First-principles data

With transition-state theory on r2SCAN+rVV10, we obtain for the reaction [C2H5O]* + Ru(dmbd)(CO)3 → [C2H5O]Ru(dmbd)(CO)2* + CO (Ru(dmbd)(CO)3 = tricarbonyl(2,3-dimethylbutadiene)ruthenium) at a full inhibitor layer of ethanol (bound by EtOH → C2H5O* + ½ H2; 6.7 per nm²) on TiN (100), bare (1.78 nm² cell, gas at 10 Pa) (remark: not checked against measurements; from a constrained structure, not a true saddle; with estimated vibrations) a log10 A (s⁻¹), reaction from the adsorbed state, 250 °C of 11.1 and a lg(k/s⁻¹) for the reaction starting from the adsorbed state, 250 °C of -39.5.
With B2GP-PLYP-D3(BJ)//ωB97X-D3(BJ), we obtain for the gas-phase dissociative electron attachment e⁻ + Ge(O)Me → GeMe⁻ + O (remark: not checked against measurements) a 0 K thermochemical limit for the reaction of 3.89 eV.